DFT results

Q: What does r2SCAN give for Al₁₈V₂Mg₃ [Fd-3m]?
A: The vanadium 3d density of states at the Fermi energy per eV per vanadium atom is 1.13 and the aluminum 3p density of states at the Fermi energy per eV per aluminum atom is 0.23.

Task: estimate the r2SCAN result for Zr₆CO₂ [P-31m].
Answer: zirconium 4d density of states at the Fermi energy per eV per zirconium atom 1.02, carbon 2p density of states at the Fermi energy per eV per carbon atom 0.23 and oxygen 2p density of states at the Fermi energy per eV per oxygen atom 0.091